According to PBEsol on rescaled r2SCAN geometries, Pᵢ in nickel silicide Ni₃Si (space group Pm-3m) (competing low-energy geometry with off-lattice host Ni, P coordination: 8 Ni + 2 Si, d(P–nearest ideal Ni site) = 1.01 Å) (remark: not checked against measurements; the small cell strains the interstitial, raising its energy) has a relative energy E_rel with respect to the site most favoured by r2SCAN (P with 6 Ni and 2 Si neighbours, no zero-point correction) of 0.04 eV.
At the r2SCAN+rVV10 on rescaled r2SCAN geometries level, Fᵢ in niobium nitride Nb₄N₃ (space group I4/mmm) (another low-energy site, F with 6 Nb and 5 N neighbors, 1.90 Å from the nearest ideal Nb lattice position) (remark: not checked against measurements; the lowest interstitial has a host atom off its site, which may take a high barrier to reach) shows a relative energy E_rel with respect to the site most favoured by r2SCAN (F with 6 Nb and 6 N neighbours, host N pushed off its lattice site, no zero-point correction) of 0.18 eV.